Calculated properties

DD-RSH-CAM with spin-orbit coupling run on CdAlSbSe [I212121] finished: computed excess of the least direct gap over the band gap by DD-RSH-CAM = 0.00 eV